Calculated properties

[vdW-DF-C09] CrSc₂N₃ (I4/mmm) (remark: not the ground state): density of states within about 0.2 eV of the Fermi level = 0.287 states/eV per atom, spin polarisation near the Fermi level = 67.44 %, largest spin moment on one atom = 2.592 μB